DFT results

- YMg$_4$Ca (F$\bar{4}$3m): MACE-MPA-0 (machine-learned potential) volume 27.1 Å³ per atom
- MoHfLi$_2$O$_6$ (R$\bar{3}$): SevenNet-l3i5 (machine-learned potential) volume 11.1 Å³ per atom